Simulation summary

| Crystal | Space group | Case | Method | Remark | Result |
|---|---|---|---|---|---|
| (XeF2)(TeF6) | R-3 | (12-32) surface | r2SCAN+rVV10 | perhaps lowered by a distortion | surface energy γ 0.1 J/m² |
| Zr3As | P42/n, tetragonal | (101) slab | r²SCAN | - | electron work function 3.5 eV |
| WMg2O6 | C2/c, monoclinic | neutral missing O atom | r2SCAN+U with the RPA's correction | - | energy to create a vacancy of the most electronegative constituent (RPA-corrected) -0.23 eV |
| ordered Ga1.5Al0.5O3 | P21/m, monoclinic | (100) slab | r²SCAN | - | ionization potential 7.3 eV |